Simulation summary

With r2SCAN meta-GGA, we obtain for Ag2AsO4 in Fddd a mean Bader basin volume (Ag) of 17.0 Å³, a mean Bader basin volume (As) of 7.9 Å³ and a mean Bader basin volume (O) of 13.2 Å³.
With r2SCAN meta-GGA, we obtain for CsGa2H3P2O10 in P21/c an electrons per atom (filled shells, H 1s) of 0.3, a band centre from the valence band top (filled shells, H 1s) of -6.29 eV, an electrons per atom (filled shells, P 3p) of 1.1, a band centre from the valence band top (filled shells, P 3p) of -4.91 eV, an electrons per atom (filled shells, O 2p) of 5.0 and a band centre from the valence band top (filled shells, O 2p) of -2.66 eV.
Calculations on Na2Mn2TaSe6 in C2/m with r2SCAN meta-GGA yield a mean Bader basin volume (Na) of 9.7 Å³, a mean Bader basin volume (Mn) of 11.8 Å³, a mean Bader basin volume (Ta) of 13.2 Å³ and a mean Bader basin volume (Se) of 33.6 Å³.
With r2SCAN meta-GGA, we obtain for Sc4CuAu2Zn in R-3m a wavelength (dip in reflectance) of 520 nm and a reflectance (dip in reflectance) of 31 %.
Calculations on Ta4Pd2N in Fd-3m with r2SCAN meta-GGA yield a nearest neighbours (Ta–N) of 2.20 Å and a nearest neighbours (Ta–Pd) of 2.58 Å.
Calculations on K2Mg5Sn3 in I4/mmm with r2SCAN meta-GGA yield a sunlight absorbed by an opaque piece of 51 %, a daylight through a 10 nm film of 15 %, a width of hyperbolic range of 0.10 eV and a mean interband ε2 from 800 to 2500 nm of 6.2.
With r2SCAN meta-GGA, we obtain for MgTiAu4 in Cmmm a nearest neighbours (Au–Au) of 2.77 Å, a nearest neighbours (Mg–Au) of 2.79 Å and a nearest neighbours (Ti–Au) of 2.80 Å.
With r2SCAN meta-GGA, we obtain for La2ScPt4Ga3 in P-4m2 a width of hyperbolic range of 0.00 eV and a mean interband ε2 from 800 to 2500 nm of 40.
With r2SCAN meta-GGA, we obtain for LiCuPaS3 in P21/m a mean electron mass of 14.00 m_e.
Calculations on Ca4PdPt in C2/c with r2SCAN meta-GGA yield a volume of 28.0 Å³/atom.
Calculations on KAuTe in P63/mmc with r2SCAN+rVV10 yield an electrons per atom (filled shells, K 3p) of 6.0, a band centre from the Fermi level (filled shells, K 3p) of -14.66 eV, an electrons per atom (filled shells, Au 5d) of 9.8, a band centre from the Fermi level (filled shells, Au 5d) of -4.41 eV, an electrons per atom (filled shells, Te 5s) of 1.8 and a band centre from the Fermi level (filled shells, Te 5s) of -11.87 eV.
With r2SCAN meta-GGA, we obtain for PbHfS3 in Pnma a mean Bader charge (Pb) of 1.09 e, a mean Bader charge (Hf) of 2.26 e and a mean Bader charge (S) of -1.12 e.
With r2SCAN meta-GGA, we obtain for Ni3VTe2S2 in Cmm2 an energy of formation of -0.48 eV/atom.
Calculations on NiNbO4 in P2/c with r2SCAN+U yield a bulk modulus of 179 GPa.
Calculations on YbMnSi in Pnma with r2SCAN meta-GGA yield a calculated band gap of 0.00 eV.
With r2SCAN meta-GGA, we obtain for C14 Laves phase DyMg2 in P63/mmc an elastic constant (C11) of 81.3 GPa, an elastic constant (C12) of 30.8 GPa, an elastic constant (C13) of 22.6 GPa, an elastic constant (C33) of 90.1 GPa and an elastic constant (C44) of 21.4 GPa.
With r2SCAN meta-GGA, we obtain for CaLaPd10 in Pmmm a states at the Fermi level of 0.97 per eV per atom.
With r2SCAN meta-GGA, we obtain for Fe2TiAl in P4/mmm a plasma frequency of 4.37 eV, a rms Fermi velocity of 4.35 ×10⁵ m/s, a resistivity times mean free path of 12.5 ×10⁻¹⁶ Ω m², a lowest plasma frequency of 3.83 eV, a highest plasma frequency of 4.62 eV and a resistivity times mean free path along best axis of 11.7 ×10⁻¹⁶ Ω m².
Calculations on Ni9GaB8 in Cmcm with r2SCAN meta-GGA yield an energy of formation of -0.24 eV/atom.
With r2SCAN meta-GGA, we obtain for Ti6MnCo5 in Immm a site moments (Mn) of 0.54 μB.
With HSE06 hybrid DFT, we obtain for HgIn4Te3 in P2/c a calculated band gap of 0.00 eV.
With r2SCAN meta-GGA, we obtain for Sc2RuGe in P4/mmm a mean Bader basin volume (Sc) of 10.7 Å³, a mean Bader basin volume (Ru) of 24.3 Å³ and a mean Bader basin volume (Ge) of 24.1 Å³.
With r2SCAN+U, we obtain for Bi2ZnVO6 in Cm an energy of formation of -1.79 eV/atom.
With r2SCAN meta-GGA, we obtain for VCrRh6 in P4/mmm a net moment of 0.00 μB/atom.